Calculated properties

[HISS] La-decorated O vacancy (2 adjacent Hf replaced with 2 La) in the vicinity of the a-HfO2-on-a-In2O3 interface, in the amorphous HfO2, 0.0 Å away from interface 1 (remark: one site in one model; the defect moves or rebonds away from this site; the same calculation in HSE06 missed its lab check): transition level above valence band of amorphous In2O3 (+2/0) = 1.59 eV